Computed values

1. diamond-cubic Ge (Fd-3m), (001) surface, 10.0 Å film, hydrogen-capped: DFT-PBEsol ionization potential 4.71 eV
2. NbTiO4 (Cm, #8): PW91 calculated VBM–CBM gap 0.00 eV